DFT results

| Formula | Symmetry | System | Theory | Remark | Result |
|---|---|---|---|---|---|
| hydroxylated m-HfO2(-111) (2.3 terminal OH nm⁻², 2.3 bridging OH nm⁻²) | - | reaction O-H* + O-SiCl3* → (O)2SiCl2* + HCl (later ligand exchange; following O-H* + SiCl4 → O-SiCl3* + HCl; the grafted Si is bonded to two O of the surface), 1.31 nm² cell | r²SCAN+rVV10 | this method missed its lab check on barriers; other bonds change too; the forward barrier counts from a state in which a bond has already changed; the saddle may be that of another motion | E_a, measured from an intermediate 1.29 eV; reverse activation energy from an intermediate 0.52 eV |
| monoclinic ZrO2 | P21/c | Nb on Zr's site, charge 0, spin 1/2, about C1 symmetry, nucleus: Zr with 7 O at 2.04 to 2.28 Å, 3.32 Å from the atom with the most spin | HSE06 | - | Voronoi spin population of the atom 0.001 electrons; s-projected spin magnetization within the atom's PAW sphere 0.001 electrons |